At the PET-OMAD-S (machine-learned potential) level, Ge₇Si₄Sn₅ in No. 156 shows a bulk modulus of 58 GPa.

At the HSE06@PBE level, silicon(IV) oxide in No. 46 (uniaxial [100] strain of +1.5%, laterally clamped) shows a theoretical band gap of 7.4 eV. Measurements on unstrained SiO2 (amorphous, fused silica) find a band gap of 9.0 eV (298 K).

At the revPBE level, intermetallic TaZn₂ in No. 227 shows a volume of 15 Å³/atom.

According to MACE-MPA-0 (machine-learned potential), Ti₂WC₃ (titanium tungsten carbide) in No. 139 has an energy of formation of -0.6 eV/atom.

According to GGA-PBEsol, C₂Se₂Zn in No. 7 ((010) biaxial strain, ε = -2.4%) has a volume of 15 Å³/atom.

At the GGA-PBEsol level, a 2D sheet of Bi₂SSeTe (isotropic in-plane strain of -1.5%) (remark: without LO-TO splitting) shows a top optical phonon of 239 cm-1.

At the GGA-PBEsol level, intermetallic MnCoNi₂ in No. 160 shows a density of 8.705 g/cm³, a mean distance to the nearest neighbour of 2.384 Å, a lattice constant a of 3.965 Å, a lattice constant c of 19.44 Å and a mean distance from the Mn site to its first shell of neighbours of 2.531 Å.

At the DFT-LDA level, AlVGe₂ (aluminum vanadium germanide) in No. 160 (at 10 GPa) (remark: doubtful) shows a density of states within about 0.2 eV of the Fermi level of 0.660 states/eV per atom.

According to GGA-PBEsol, CCrNTi in No. 160 (remark: not the ground state; without LO-TO splitting) has a top optical phonon of 695 cm-1.

At the WC level, TiIr₃O₈ (titanium iridium oxide) in No. 12 (uniaxial strain ∥ [010]: +3.6%) shows a theoretical band gap of 0.0 eV.

According to PET-MAD-S 1.6+D3(BJ) (machine-learned potential), Mo₄S₆SeTe in No. 6 has a lowest optical phonon at the zone centre (negative if imaginary) of 29.14 cm⁻¹.

At the HSE06+SOC level, a sheet of WS2 shows an ionization energy of 5.9 eV.